Calculated properties

HfAl₂O₅ (amorphous), one Kr atom, most favorable site in one cell, center to nearest glass atom 0.84 Å before insertion, shortest contact after insertion 2.70 Å for Kr–O, no thermal motion by r2SCAN+rVV10 (remark: a learned potential made the glass; bonds of the glass change) => highest harmonic frequency from the guest-only partial Hessian 180 1/cm, 2nd highest harmonic frequency of the guest (host atoms fixed) 140 1/cm, 3rd largest harmonic wavenumber of the guest species with the host immobilized 80 1/cm